Computed values

With GFN1-xTB (tight binding), we obtain for Al6P2As3Sb (Pmm2) a softest optical mode frequency at q = 0 (negative if unstable) of -32.75 cm-1.